thermal ALD of Ru on Ru(10-15) from Ru(dmpd)2, then O3, doses: 10 Pa for 2 s then 100 Pa for 10 s, with 5 s purges, dmpd: 2,4-dimethylpentadienyl; a mean-field microkinetic model on r2SCAN+rVV10//rev-vdW-DF2 (worse than guessing on published processes) (remark: this model missed its lab check; every site acts as a step edge in the model; the precursor already loosens a ligand as it lands; the model has no sink for the precursor's carbon, so any that stays limits growth; no sign that the precursor is stable; saturation is unsure, as dense layers rebuild the surface); maximum deposition temperature within the ALD window, scanned from 50 to 400 °C: 400 °C
thermal (plasma-free) ALD of Pt on Pt(111), Pt(CH2CHCH2)2 + H2O2 chemistry, doses: 10 Pa for 2 s then 100 Pa for 10 s, with 5 s purges; a mean-field microkinetic model on r2SCAN+rVV10//rev-vdW-DF2 (worse than guessing on published processes) (remark: this model missed its lab check; the precursor already loosens a ligand as it lands; the model has no sink for the precursor's carbon, so any that stays limits growth; no sign that the precursor is stable; saturation is unsure, as dense layers rebuild the surface; near this end, growth that counts as self-limited may still rise with the dose); maximum deposition temperature within the ALD window, scanned from 50 to 400 °C: 400 °C
thermally activated ALD of Rh on rhodium (211) with a Rh(hexafluoroacetylacetonato)(CO)2 half-cycle followed by the NH3 half-cycle, doses: 10 Pa for 2 s then 100 Pa for 10 s, with 5 s purges, hfac: hexafluoroacetylacetonate; a mean-field microkinetic model on RPBE//rev-vdW-DF2 (worse than guessing on published processes) (remark: this model missed its lab check; every site acts as a step edge in the model; the precursor already loosens a ligand as it lands; the model has no sink for the precursor's carbon, so any that stays limits growth; no sign that the precursor is stable); maximum deposition temperature within the ALD window, scanned from 50 to 400 °C: 400 °C
thermal ALD of Ir on Ir(100) from Ir(acac)3, then O3, doses: 10 Pa for 2 s then 100 Pa for 10 s, with 5 s purges, acac: acetylacetonate; a mean-field microkinetic model on r2SCAN+rVV10//rev-vdW-DF2 (worse than guessing on published processes) (remark: this model missed its lab check; the model has no sink for the precursor's carbon, so any that stays limits growth; no sign that the precursor is stable; saturation is unsure, as dense layers rebuild the surface); maximum deposition temperature within the ALD window, scanned from 50 to 400 °C: 400 °C
plasma-free ALD of Co from Co(C5H4Et)2 and N2O on Co(0001), doses: 10 Pa for 2 s then 100 Pa for 10 s, with 5 s purges; a mean-field microkinetic model on optB88-vdW//rev-vdW-DF2 (worse than guessing on published processes) (remark: this model missed its lab check; the model has no sink for the precursor's carbon, so any that stays limits growth; no sign that the precursor is stable; saturation is unsure, as dense layers rebuild the surface); maximum deposition temperature within the ALD window, scanned from 50 to 400 °C: 400 °C
thermal (plasma-free) ALD of W on W(110), W(CO)6 + N2O chemistry, doses: 10 Pa for 2 s then 100 Pa for 10 s, with 5 s purges; a mean-field microkinetic model on r2SCAN+rVV10//rev-vdW-DF2 (worse than guessing on published processes) (remark: this model missed its lab check; the model has no sink for the precursor's carbon, so any that stays limits growth; no sign that the precursor is stable; saturation is unsure, as dense layers rebuild the surface); maximum deposition temperature within the ALD window, scanned from 50 to 400 °C: 400 °C
thermal ALD of Cu on Cu(111) from Cu(hfac)(cod), then O3, then H2, doses: 10 Pa for 2 s then 100 Pa for 10 s then 100 Pa for 10 s, with 5 s purges, cod: 1,5-cyclooctadiene, hfac: hexafluoroacetylacetonate; a mean-field microkinetic model on r2SCAN+rVV10//rev-vdW-DF2 (worse than guessing on published processes) (remark: this model missed its lab check; the precursor already loosens a ligand as it lands; the model has no sink for the precursor's carbon, so any that stays limits growth; no sign that the precursor is stable; saturation is unsure, as dense layers rebuild the surface; the window has gaps); maximum deposition temperature within the ALD window, scanned from 50 to 400 °C: 400 °C